{"compound": "(110)-oriented zinc-blende MgSe surface", "space_group": "F-43m", "system": "10.5 Å film", "method": "PBEsol", "surface energy σ [J/m2]": 0.51}
{"compound": "(110)-oriented zinc-blende HgSe surface", "system": "11.1 Å film", "method": "PBE", "surface energy σ [J/m2]": 0.14}
{"compound": "(100)-oriented ordered Mg0.2Hg0.6Zn0.2Te surface", "space_group": "Imm2", "system": "9.1 Å film", "method": "PET-OMat-S (machine-learned potential)", "surface energy σ [J/m2]": 0.15}
{"compound": "(100)-oriented ordered Sn0.5Si0.5O2 surface", "space_group": "P2_1", "system": "4.6 Å film", "method": "PBE+D3(BJ)", "remark": "doubtful: it includes the strain energy of another functional's geometry", "surface energy σ [J/m2]": 0.49}
{"compound": "(110)-oriented CsCl-type CoFe surface", "system": "5.9 Å film", "method": "LDA", "remark": "doubtful: it includes the strain energy of another functional's geometry", "surface energy σ [J/m2]": 3.09}
{"compound": "(11-20)-oriented Cu4Al3 surface", "space_group": "R-3m", "system": "6.7 Å film", "method": "PBE", "remark": "doubtful: it includes the strain energy of another functional's geometry", "surface energy σ [J/m2]": 1.37}
{"compound": "AgAlSeTe", "space_group": "Cc", "system": "(010) surface, 13.2 Å film", "method": "PET-OMat-S (machine-learned potential)", "surface energy σ [J/m2]": 0.24}
{"compound": "(100)-oriented VMoGe4 surface", "space_group": "P2_1/m", "system": "12.6 Å film", "method": "PBEsol", "surface energy σ [J/m2]": 1.98}
{"compound": "(100)-oriented epsilon-Au3In surface", "system": "9.4 Å film", "method": "r²SCAN", "remark": "doubtful: it includes the strain energy of another functional's geometry", "surface energy σ [J/m2]": 0.69}
{"compound": "(11-20)-oriented ordered PbS0.5Te0.5 surface", "space_group": "P3m1", "system": "8.6 Å film", "method": "MACE-MPA-0 (machine-learned potential)", "surface energy σ [J/m2]": 0.21}
{"compound": "(110)-oriented Li2O surface", "space_group": "Fm-3m", "system": "11.5 Å film", "method": "SevenNet-l3i5 (machine-learned potential)", "surface energy σ [J/m2]": 0.90}
{"compound": "(100)-oriented MoNi3 surface", "space_group": "Pmmn", "system": "6.2 Å film", "method": "LDA", "surface energy σ [J/m2]": 2.78}